Calculated properties

Within DFT-r2SCAN, polar orthorhombic (Pca21) HfO2 with Sc on 6.25% of the cation sites and Ta on 6.25% of the cation sites (stress-free, one quasi-random Hf28Sc2Ta2O64 cell, single domain, axis 1 the long one and 3 along the polarization as counted from fluorite) (remark: not checked against measurements) is found to have a stiffness tensor element c44 of 95 GPa, a stiffness tensor element c55 of 91 GPa and a stiffness tensor element c66 of 134 GPa.